We ran DFT (r2SCAN) on CaScCF (P2/m, monoclinic) and found that its volumetric mass density is 2.72 g cm⁻³, its formation energy ΔEcp relative to the most competing phases is 127 meV atom⁻¹, its cohesive energy (E_coh) is 5.43 eV atom⁻¹ and its DOS at the Fermi level is 0.14 per eV per atom.
When BaCo2SnN2 (P1, triclinic) is calculated with DFT (r2SCAN), the volumetric mass density is 6.06 g cm⁻³, the formation energy ΔEcp relative to the most competing phases is 189 meV atom⁻¹, the cohesive energy (E_coh) is 4.21 eV atom⁻¹ and the DOS at the Fermi level is 0.49 per eV per atom.
We ran r²SCAN+U on Fe3In2O6 (P-1, triclinic) and found that its volumetric mass density is 6.15 g cm⁻³ and its formation energy ΔEcp relative to the most competing phases is 87 meV atom⁻¹.
We ran DFT (r2SCAN) on CuIn2Ge2N5 (P21, monoclinic) and found that its volumetric mass density is 6.63 g cm⁻³, its formation energy ΔEcp relative to the most competing phases is 57 meV atom⁻¹, its cohesive energy (E_coh) is 4.10 eV atom⁻¹ and its DOS at the Fermi level is 0.01 per eV per atom.
We ran DFT (r2SCAN) on ordered Cd0.2Zn0.8O (Pna21, orthorhombic) and found that its volumetric mass density is 5.99 g cm⁻³, its formation energy ΔEcp relative to the most competing phases is 19 meV atom⁻¹ and its cohesive energy (E_coh) is 3.66 eV atom⁻¹.
We ran DFT (r2SCAN) on Ho2Fe2Sn2C (C2/m, monoclinic) (non-spin-polarized) and found that its volumetric mass density is 8.97 g cm⁻³ and its DOS at the Fermi level is 0.593 per eV per atom.
We ran DFT (r2SCAN) on BaSr7Ti4Tc4O24 (Pmmm, orthorhombic) and found that its volumetric mass density is 5.82 g cm⁻³, its formation energy ΔEcp relative to the most competing phases is 6 meV atom⁻¹ and its cohesive energy (E_coh) is 6.10 eV atom⁻¹.
We ran DFT (r2SCAN) on Ca2(BO3)F (Pnma, orthorhombic) and found that its volumetric mass density is 2.93 g cm⁻³, its formation energy ΔEcp relative to the most competing phases is -2 meV atom⁻¹ and its cohesive energy (E_coh) is 6.21 eV atom⁻¹.
We ran r²SCAN+rVV10 on ZnGaSnSb3 (Cm, monoclinic) and found that its volumetric mass density is 5.68 g cm⁻³, its formation energy ΔEcp relative to the most competing phases is 7 meV atom⁻¹ and its cohesive energy (E_coh) is 2.88 eV atom⁻¹.
We ran DFT (r2SCAN) on InSi (P-3m1, trigonal) and found that its volumetric mass density is 5.15 g cm⁻³, its formation energy ΔEcp relative to the most competing phases is 211 meV atom⁻¹, its cohesive energy (E_coh) is 3.32 eV atom⁻¹ and its DOS at the Fermi level is 0.26 per eV per atom.
We ran r²SCAN+rVV10 on Cr2Sn2S5 (P-1, triclinic) and found that its volumetric mass density is 4.35 g cm⁻³, its formation energy ΔEcp relative to the most competing phases is 57 meV atom⁻¹, its cohesive energy (E_coh) is 4.08 eV atom⁻¹ and its DOS at the Fermi level is 0.07 per eV per atom.
When WFe2CoP2 (Pmn21, orthorhombic) is calculated with revTPSS, the volumetric mass density is 10.33 g cm⁻³ and the DOS at the Fermi level is 0.59 per eV per atom.
When Ni2Sb2Te5 (P-6m2, hexagonal) is calculated with r²SCAN+rVV10, the volumetric mass density is 6.70 g cm⁻³, the formation energy ΔEcp relative to the most competing phases is 129 meV atom⁻¹, the cohesive energy (E_coh) is 3.19 eV atom⁻¹ and the DOS at the Fermi level is 0.23 per eV per atom.
We ran DFT (r2SCAN) on GeMo2N4 (Pc, monoclinic) and found that its volumetric mass density is 6.97 g cm⁻³, its formation energy ΔEcp relative to the most competing phases is 100 meV atom⁻¹, its cohesive energy (E_coh) is 5.23 eV atom⁻¹ and its DOS at the Fermi level is 0.23 per eV per atom.
We ran DFT (r2SCAN) on Mn8Si (R-3, rhombohedral) and found that its volumetric mass density is 6.09 g cm⁻³, its formation energy ΔEcp relative to the most competing phases is 72 meV atom⁻¹, its cohesive energy (E_coh) is 3.44 eV atom⁻¹ and its DOS at the Fermi level is 0.47 per eV per atom.
We ran DFT (r2SCAN) on Au4MoO4 (P2/c, monoclinic) and found that its volumetric mass density is 11.73 g cm⁻³, its formation energy ΔEcp relative to the most competing phases is 83 meV atom⁻¹, its cohesive energy (E_coh) is 4.27 eV atom⁻¹ and its DOS at the Fermi level is 0.19 per eV per atom.
We ran DFT (r2SCAN) on Cu2Zr2O5 (P-1, triclinic) (non-spin-polarized) and found that its volumetric mass density is 5.36 g cm⁻³ and its cohesive energy (E_coh) is 6.29 eV atom⁻¹.
When Si2CO6 (P42/mnm, tetragonal) is calculated with r²SCAN+rVV10, the volumetric mass density is 2.19 g cm⁻³, the formation energy ΔEcp relative to the most competing phases is 202 meV atom⁻¹ and the cohesive energy (E_coh) is 6.12 eV atom⁻¹.
When TbInSiO5 (P21/c) is calculated with DFT (r2SCAN), the volumetric mass density is 6.58 g cm⁻³ and the formation energy ΔEcp relative to the most competing phases is 21 meV atom⁻¹.
When Cu3WO5 (Pmmm) is calculated with r²SCAN+U, the volumetric mass density is 6.78 g cm⁻³, the formation energy ΔEcp relative to the most competing phases is 188 meV atom⁻¹ and the DOS at the Fermi level is 0.20 per eV per atom.
We ran DFT (r2SCAN) on Ba3BiSnO4 (P4/nmm) and found that its volumetric mass density is 6.87 g cm⁻³, its cohesive energy (E_coh) is 4.64 eV atom⁻¹ and its DOS at the Fermi level is 0.229 per eV per atom.
We ran DFT (r2SCAN) on LiCa2Mn2P3 (P63/mmc, hexagonal) and found that its volumetric mass density is 3.09 g cm⁻³, its formation energy ΔEcp relative to the most competing phases is 21 meV atom⁻¹ and its cohesive energy (E_coh) is 3.84 eV atom⁻¹.
We ran DFT (r2SCAN) on Ta6Ni7 (R-3m) and found that its volumetric mass density is 14.02 g cm⁻³, its cohesive energy (E_coh) is 6.44 eV atom⁻¹ and its DOS at the Fermi level is 0.771 per eV per atom.
When SrMo2O4 (P4/mmm, tetragonal) is calculated with DFT (r2SCAN), the volumetric mass density is 6.60 g cm⁻³, the formation energy ΔEcp relative to the most competing phases is 64 meV atom⁻¹, the cohesive energy (E_coh) is 5.80 eV atom⁻¹ and the DOS at the Fermi level is 0.33 per eV per atom.
When Fr4SrCdTe4 (I222, orthorhombic) is calculated with r²SCAN+rVV10, the volumetric mass density is 5.38 g cm⁻³ and the formation energy ΔEcp relative to the most competing phases is 53 meV atom⁻¹.
When La3AcAl4O12 (I4/mmm, tetragonal) is calculated with hybrid DFT (HSE06), the volumetric mass density is 7.17 g cm⁻³ and the formation energy ΔEcp relative to the most competing phases is 7 meV atom⁻¹.
When AgCrF7 (P21/m) is calculated with r²SCAN+U+rVV10, the volumetric mass density is 3.88 g cm⁻³.
When Cu3NiO6 (R-3, rhombohedral) is calculated with r²SCAN+U, the volumetric mass density is 6.15 g cm⁻³, the formation energy ΔEcp relative to the most competing phases is 62 meV atom⁻¹ and the DOS at the Fermi level is 0.17 per eV per atom.
When TaFe2Rh (P3m1) is calculated with DFT (r2SCAN), the volumetric mass density is 11.70 g cm⁻³, the formation energy ΔEcp relative to the most competing phases is 162 meV atom⁻¹, the cohesive energy (E_coh) is 5.79 eV atom⁻¹ and the DOS at the Fermi level is 0.76 per eV per atom.
When Sr5GeP2 (P212121, orthorhombic) is calculated with DFT (r2SCAN), the volumetric mass density is 3.75 g cm⁻³, the formation energy ΔEcp relative to the most competing phases is 29 meV atom⁻¹ and the cohesive energy (E_coh) is 3.45 eV atom⁻¹.
When Ni3Hg2S2 (R-3m) is calculated with DFT (r2SCAN), the volumetric mass density is 9.17 g cm⁻³, the cohesive energy (E_coh) is 3.26 eV atom⁻¹ and the DOS at the Fermi level is 0.431 per eV per atom.
We ran DFT (r2SCAN) on CaMo4Au2 (Cmmm, orthorhombic) and found that its volumetric mass density is 10.75 g cm⁻³, its formation energy ΔEcp relative to the most competing phases is 66 meV atom⁻¹, its cohesive energy (E_coh) is 4.75 eV atom⁻¹ and its DOS at the Fermi level is 0.49 per eV per atom.